Calculated properties

crystal & symmetry & functional & lowest polar phonon frequency [cm^-1] \\
\hline
Sc$_{6}$IrO$_{12}$ & #148 & derived from displacements and Berry phases for the dielectric response (r2SCAN) & 144 \\
K$_{4}$MnO$_{4}$ & #2 & derived from displacements and Berry phases for the dielectric response (r2SCAN) & 82 \\